Calculated properties

r2SCAN+rVV10 gives an F atom (in F2Si; bonded to Si; one of 2 alike) of reacted SiF2 (turned into ClF2Si (with Cl from the slab, on Si)) on chlorine-passivated Si(100)-2×1 surface with a single Cl on every dimer atom (areal coverage of 0.85 per square nanometer) (remark: other products may be lower) a F–Si bond length of 1.58 Å and a vertical offset Δz from the highest non-H atom of the pre-adsorption surface of 0.5 Å.